r2SCAN predicts that the bound H–vacancy pair, with the vacancy on the C site, in vanadium(IV) carbide (No. 225) (H next to 6 V) (remark: not checked against measurements; run without spin, though r2SCAN would give the crystal moments) has a binding energy E_b between the vacancy and the H interstitial (zero-point vibrations omitted, positive if binding is favourable) of 1.78 eV and a ZPE-corrected binding energy of interstitial hydrogen to the vacancy (positive for attraction) of 1.93 eV.

RPBE on rescaled r2SCAN geometries predicts that the bound H–vacancy pair, with the vacancy on the Rh site, in rhodium aluminide (No. 221) (H next to 1 Rh and 4 Al) (remark: not checked against measurements) has a binding energy E_b between the vacancy and the H interstitial (zero-point vibrations omitted, positive if binding is favourable) of 0.76 eV and a H–vacancy binding energy (relative to interstitial H, positive for attraction, with r2SCAN ZPE correction) of 0.74 eV.

r2SCAN gives the bound H–vacancy pair, with the vacancy on the Ru site, in ruthenium monosilicide (No. 221) (H next to 1 Ru and 4 Si) (remark: not checked against measurements) a binding energy E_b between the vacancy and the H interstitial (zero-point vibrations omitted, positive if binding is favourable) of 1.00 eV and a ZPE-corrected binding energy of interstitial hydrogen to the vacancy (positive for attraction) of 1.03 eV.

RPBE on rescaled r2SCAN geometries predicts that H trapped at a vacancy of N in Ti2N (P42/mnm) (H next to 6 Ti) (remark: not checked against measurements) has a binding energy E_b between the vacancy and the H interstitial (zero-point vibrations omitted, positive if binding is favourable) of 0.33 eV and a H–vacancy binding energy (relative to interstitial H, positive for attraction, with r2SCAN ZPE correction) of 0.37 eV.

r2SCAN+rVV10 on rescaled r2SCAN geometries predicts that the bound H–vacancy pair, with the vacancy on the Si site, in trimolybdenum silicide (No. 223) (H next to 3 Mo) (remark: not checked against measurements) has a binding energy E_b between the vacancy and the H interstitial (zero-point vibrations omitted, positive if binding is favourable) of 1.39 eV and a H–vacancy binding energy (relative to interstitial H, positive for attraction, with r2SCAN ZPE correction) of 1.50 eV.

PBEsol on rescaled r2SCAN geometries predicts that the bound H–vacancy pair, with the vacancy on the Mo site, in AlMo3 (No. 223) (H next to 3 Mo and 1 Al) (remark: not checked against measurements) has a binding energy E_b between the vacancy and the H interstitial (zero-point vibrations omitted, positive if binding is favourable) of 0.84 eV and a H–vacancy binding energy (relative to interstitial H, positive for attraction, with r2SCAN ZPE correction) of 0.86 eV.

RPBE on rescaled r2SCAN geometries predicts that H trapped at a vacancy of Al in NiAl (Pm-3m) (H next to 2 Ni and 2 Al, one Ni atom moved from its own site to a site of Al) (remark: not checked against measurements; the lone vacancy reconstructs, with one Ni atom moved from its own site to a site of Al) has a binding energy E_b between the vacancy and the H interstitial (zero-point vibrations omitted, positive if binding is favourable) of 0.62 eV and a H–vacancy binding energy (relative to interstitial H, positive for attraction, with r2SCAN ZPE correction) of 0.61 eV.

PBEsol on rescaled RPBE geometries predicts that the H–vacancy complex in cobalt metal (No. 225) (ferromagnetic, H next to 5 Co) has a binding energy E_b between the vacancy and the H interstitial (zero-point vibrations omitted, positive if binding is favourable) of 0.26 eV and a vacancy trapping energy of interstitial hydrogen (ZPE from RPBE, positive if trapping is favorable) of 0.28 eV.